HgZn2SSe2 (I-4m2) by DFT-PBEsol -> Debye characteristic temperature from elastic data 226.7 K
Zr2TiN (P63/mmc) by DFT-PBEsol -> volume per atom 16.3 Å3/atom